4H-SiC (P63mc) with Ge on 2.78% of the Si sites (1.3×10²¹ cm⁻³), periodic array of neutral dopants, site beside 4 C (hexagonal), at the undoped r2SCAN lattice, a competing form, moved to the site beside 4 C (quasi-cubic), site symmetry 3m | r2SCAN meta-GGA (remark: not checked against measurements) | energy relative to the preferred form with site symmetry 3m: 0.03 eV | mean nearest-neighbor distance of Ge: 1.953 Å | shortest nearest-neighbor distance of Ge: 1.951 Å | longest nearest-neighbor distance of Ge: 1.957 Å | displacement of Ge from the lattice site: 0.01 Å
4H-SiC (P63mc) with Sb on 2.78% of the Si sites (1.3×10²¹ cm⁻³), periodic array of neutral dopants, site beside 4 C (quasi-cubic), at the undoped r2SCAN lattice, a competing form, moved to the site beside 4 C (hexagonal), site symmetry 3m | r2SCAN meta-GGA (remark: not checked against measurements) | energy relative to the preferred form with site symmetry 3m: 0.00 eV | mean nearest-neighbor distance of Sb: 2.059 Å | shortest nearest-neighbor distance of Sb: 2.056 Å | longest nearest-neighbor distance of Sb: 2.068 Å | displacement of Sb from the lattice site: 0.00 Å
Te-doped 4H-SiC (P6₃mc, 3.0×10²¹ cm⁻³, 6.25% of C sites substituted), periodic array of neutral dopants, site beside 4 Si (hexagonal), at the undoped r2SCAN lattice, a competing form, moved to the site beside 4 Si (quasi-cubic), site symmetry 3m | r2SCAN meta-GGA (remark: not checked against measurements) | energy relative to the preferred form with site symmetry 3m: 0.21 eV | mean nearest-neighbor distance of Te: 2.353 Å | shortest nearest-neighbor distance of Te: 2.333 Å | longest nearest-neighbor distance of Te: 2.360 Å | displacement of Te from the lattice site: 0.03 Å
Bi-doped 4H-SiC (P6₃mc, 3.0×10²¹ cm⁻³, 6.25% of C sites substituted), periodic array of neutral dopants, site beside 4 Si (hexagonal), at the undoped r2SCAN lattice, a competing form, moved to the site beside 4 Si (quasi-cubic), site symmetry 3m | r2SCAN meta-GGA (remark: not checked against measurements) | energy relative to the preferred form with site symmetry 3m: 0.21 eV | mean nearest-neighbor distance of Bi: 2.383 Å | shortest nearest-neighbor distance of Bi: 2.348 Å | longest nearest-neighbor distance of Bi: 2.394 Å | displacement of Bi from the lattice site: 0.00 Å